With r2SCAN+rVV10, we obtain for nickel-doped tetragonal Hf$_{0.5}$Zr$_{0.5}$O$_2$ (space group P42/nmc) with Ni on 6.25% of its cation sites and compensating vacancies on 3.12% of its O sites (0 GPa, Hf$_{15}$Zr$_{15}$Ni$_2$O$_{62}$ quasirandom supercell, single configuration) an effective coordination number of Ni of 4.9, an average first-shell bond length of Ni of 2.037 Å, an effective coordination number of Hf of 6.5, an average first-shell bond length of Hf of 2.125 Å, an effective coordination number of Zr of 6.8 and an average first-shell bond length of Zr of 2.156 Å.